Calculated properties

r2SCAN+U shifted to the HSE06 gap run on LiGaV4O8 (I-4, tetragonal) finished: photon energy at which the direct absorption coefficient reaches 1 μm⁻¹ = 2.87 eV, computed onset energy in excess of the band gap E_g = 0.16 eV, photon energy at which the direct absorption coefficient reaches 10 μm⁻¹ = 2.95 eV, α at 589 nm (direct transitions only) = 0.00 per μm, η_max of an ideal 0.5 μm thick solar cell (direct transitions only) = 5.4 %
r2SCAN+U+rVV10 shifted to the HSE06 gap run on Tl3Mn2Br2Cl5 (I4/mmm, tetragonal) finished: photon energy at which the direct absorption coefficient reaches 1 μm⁻¹ = 4.57 eV, computed onset energy in excess of the band gap E_g = 0.03 eV, photon energy at which the direct absorption coefficient reaches 10 μm⁻¹ = 4.85 eV, α at 589 nm (direct transitions only) = 0.00 per μm, η_max of an ideal 0.5 μm thick solar cell (direct transitions only) = 0.0 %
r2SCAN shifted to the HSE06 gap+SOC run on Na2SrPbCl6 (R3, rhombohedral) finished: photon energy at which the direct absorption coefficient reaches 1 μm⁻¹ = 4.61 eV, computed onset energy in excess of the band gap E_g = 0.00 eV, photon energy at which the direct absorption coefficient reaches 10 μm⁻¹ = 4.63 eV, α at 589 nm (direct transitions only) = 0.00 per μm, η_max of an ideal 0.5 μm thick solar cell (direct transitions only) = 0.0 %
r2SCAN shifted to the HSE06 gap run on TbEr(PO4)2 (I-4m2, tetragonal) (remark: 4f levels left out) finished: photon energy at which the direct absorption coefficient reaches 1 μm⁻¹ = 8.17 eV, computed onset energy in excess of the band gap E_g = 0.15 eV, photon energy at which the direct absorption coefficient reaches 10 μm⁻¹ = 8.35 eV, α at 589 nm (direct transitions only) = 0.00 per μm, η_max of an ideal 0.5 μm thick solar cell (direct transitions only) = 0.0 %
r2SCAN shifted to the HSE06 gap run on RaZn2Si2O7 (Cmcm) finished: photon energy at which the direct absorption coefficient reaches 1 μm⁻¹ = 5.78 eV, computed onset energy in excess of the band gap E_g = 0.79 eV, photon energy at which the direct absorption coefficient reaches 10 μm⁻¹ = 6.66 eV, α at 589 nm (direct transitions only) = 0.00 per μm, η_max of an ideal 0.5 μm thick solar cell (direct transitions only) = 0.0 %
r2SCAN shifted to the HSE06 gap run on RaLa2PdO5 (P4/mbm, tetragonal) finished: photon energy at which the direct absorption coefficient reaches 1 μm⁻¹ = 4.24 eV, computed onset energy in excess of the band gap E_g = 0.03 eV, photon energy at which the direct absorption coefficient reaches 10 μm⁻¹ = 4.39 eV, α at 589 nm (direct transitions only) = 0.00 per μm, η_max of an ideal 0.5 μm thick solar cell (direct transitions only) = 0.0 %
r2SCAN+rVV10 shifted to the HSE06 gap run on C34H24N6O10Zn2 (P-1, triclinic) finished: photon energy at which the direct absorption coefficient reaches 1 μm⁻¹ = 3.62 eV, computed onset energy in excess of the band gap E_g = 0.11 eV, photon energy at which the direct absorption coefficient reaches 10 μm⁻¹ = 3.86 eV, α at 589 nm (direct transitions only) = 0.00 per μm, η_max of an ideal 0.5 μm thick solar cell (direct transitions only) = 0.6 %
r2SCAN+U+rVV10 shifted to the HSE06 gap run on CrVO2Cl2 (Pmm2, orthorhombic) finished: photon energy at which the direct absorption coefficient reaches 1 μm⁻¹ = 3.21 eV, computed onset energy in excess of the band gap E_g = 0.20 eV, photon energy at which the direct absorption coefficient reaches 10 μm⁻¹ = 3.96 eV, α at 589 nm (direct transitions only) = 0.00 per μm, η_max of an ideal 0.5 μm thick solar cell (direct transitions only) = 1.9 %
r2SCAN shifted to the HSE06 gap run on Sc3SbO7 (Cmcm, orthorhombic) finished: photon energy at which the direct absorption coefficient reaches 1 μm⁻¹ = 5.66 eV, computed onset energy in excess of the band gap E_g = 0.52 eV, photon energy at which the direct absorption coefficient reaches 10 μm⁻¹ = 5.96 eV, α at 589 nm (direct transitions only) = 0.00 per μm, η_max of an ideal 0.5 μm thick solar cell (direct transitions only) = 0.0 %
r2SCAN+U shifted to the HSE06 gap run on Li2MgCrF6 (P1, triclinic) finished: photon energy at which the direct absorption coefficient reaches 1 μm⁻¹ = 4.49 eV, computed onset energy in excess of the band gap E_g = 0.07 eV, photon energy at which the direct absorption coefficient reaches 10 μm⁻¹ = 9.53 eV, α at 589 nm (direct transitions only) = 0.00 per μm, η_max of an ideal 0.5 μm thick solar cell (direct transitions only) = 0.0 %
r2SCAN+rVV10 shifted to the HSE06 gap run on C4H4O6Pb (P2_12_12_1, orthorhombic) finished: photon energy at which the direct absorption coefficient reaches 1 μm⁻¹ = 5.62 eV, computed onset energy in excess of the band gap E_g = 0.32 eV, photon energy at which the direct absorption coefficient reaches 10 μm⁻¹ = 5.95 eV, α at 589 nm (direct transitions only) = 0.00 per μm, η_max of an ideal 0.5 μm thick solar cell (direct transitions only) = 0.0 %
r2SCAN shifted to the HSE06 gap run on Cs2Mo3O9(SeO3) (P63) finished: photon energy at which the direct absorption coefficient reaches 1 μm⁻¹ = 3.82 eV, computed onset energy in excess of the band gap E_g = 0.02 eV, photon energy at which the direct absorption coefficient reaches 10 μm⁻¹ = 4.50 eV, α at 589 nm (direct transitions only) = 0.00 per μm, η_max of an ideal 0.5 μm thick solar cell (direct transitions only) = 0.2 %
r2SCAN shifted to the HSE06 gap run on TlLu(CO3)2 (C2/c, monoclinic) finished: photon energy at which the direct absorption coefficient reaches 1 μm⁻¹ = 6.02 eV, computed onset energy in excess of the band gap E_g = 0.23 eV, photon energy at which the direct absorption coefficient reaches 10 μm⁻¹ = 6.16 eV, α at 589 nm (direct transitions only) = 0.00 per μm, η_max of an ideal 0.5 μm thick solar cell (direct transitions only) = 0.0 %
r2SCAN shifted to the HSE06 gap run on baddeleyite-type TiO2 finished: photon energy at which the direct absorption coefficient reaches 1 μm⁻¹ = 3.93 eV, computed onset energy in excess of the band gap E_g = 0.09 eV, photon energy at which the direct absorption coefficient reaches 10 μm⁻¹ = 4.15 eV, α at 589 nm (direct transitions only) = 0.00 per μm, η_max of an ideal 0.5 μm thick solar cell (direct transitions only) = 0.1 %
r2SCAN shifted to the HSE06 gap run on CuAlSiSe4 (I-4, tetragonal) finished: photon energy at which the direct absorption coefficient reaches 1 μm⁻¹ = 3.20 eV, computed onset energy in excess of the band gap E_g = 0.07 eV, photon energy at which the direct absorption coefficient reaches 10 μm⁻¹ = 3.52 eV, α at 589 nm (direct transitions only) = 0.00 per μm, η_max of an ideal 0.5 μm thick solar cell (direct transitions only) = 2.7 %
r2SCAN shifted to the HSE06 gap run on CsTl2Cu2F7 (Immm, orthorhombic) finished: photon energy at which the direct absorption coefficient reaches 1 μm⁻¹ = 3.68 eV, computed onset energy in excess of the band gap E_g = 0.06 eV, photon energy at which the direct absorption coefficient reaches 10 μm⁻¹ = 4.50 eV, α at 589 nm (direct transitions only) = 0.00 per μm, η_max of an ideal 0.5 μm thick solar cell (direct transitions only) = 0.6 %